Calculated properties

SevenNet-0 (machine-learned potential) predicts that Ba4ZrSn3O12 [Im-3m] has a polycrystalline longitudinal sound velocity of 6.180 km s⁻¹, a shear sound speed (polycrystalline) of 3.548 km s⁻¹ and a Debye characteristic temperature from elastic data of 477.3 K.
Tersoff (force field) gives ordered Ge0.125Si0.875 [P-4m2] ((001) in-plane biaxial strain of -3%, no out-of-plane cell relaxation) a frequency of the lowest Γ-point optical mode (negative values denote imaginary frequencies) of 135.4 cm⁻¹.
PBE0 predicts that BN [F-43m] (biaxially strained by -1% in the (001) plane) has a calculated VBM–CBM gap of 6.50 eV. In the lab, unstrained BN (cubic, F-43m) shows a band gap of 6.0 eV (uncertainty 0.5 eV, X-ray emission spectra).
DFT (LDA) gives ordered GeS0.5Se0.5 [P21/m] (biaxially strained by +2.4% in the (001) plane) a reciprocal of the direction-averaged inverse hole effective mass of 0.498 m_e, an elastic strain energy of 7.541 meV atom⁻¹ and a mean in-plane stress σ∥ (positive = tensile) of 2.293 GPa.